Computed values

Q: What does r²SCAN+rVV10 give for the reaction SiH2(g) + Cl* → SiH2Cl* (insertion in a surface bond) at a surface Si atom that is rebonded to a step on Cl-terminated Si(001)-(2×1) stepped surface whose SB step edges are rebonded (4.73 nm² simulation cell) (remark: not checked against measurements; a structure isn't fully relaxed)?
A: The reactant adsorption energy (negative if bound) is -1.84 eV and the energy change from the separated reactants to the product, at the best site located is -3.06 eV.

Task: estimate the ωB97M-V//r²SCAN+rVV10 with a CCSD(T) cluster correction result for the reaction SiH4(g) + Cl* → H* + SiH3Cl(g) (exchange with a surface group; the two bonds swap partners) at a surface Si atom on Cl-terminated Si₀.₅Ge₀.₅(001)-(2×1), pseudomorphically strained to Si (−2.0%) (2.36 nm² simulation cell) (remark: not checked against measurements; one random arrangement of the alloy).
Answer: reactant adsorption energy (negative if bound) -0.15 eV, overall reaction energy, from separated reactants to separated products -0.04 eV, energy change from separated reactants to products still adsorbed on the surface -0.19 eV and desorption energy of the volatile product 0.15 eV

Task: estimate the HSE06-D3(BJ)//r²SCAN+rVV10 result for the reaction O-H* + SiMe3(OMe) → O-SiMe3* + MeOH (first ligand exchange) on α-cristobalite SiO2(101) with 4.9 single silanols per nm² (1.63 nm² cell) (remark: not checked against measurements).
Answer: reactant adsorption energy (negative if bound) -0.90 eV, overall reaction energy, from separated reactants to separated products -0.57 eV, energy change from separated reactants to products still adsorbed on the surface -1.34 eV and desorption energy of the volatile product 0.77 eV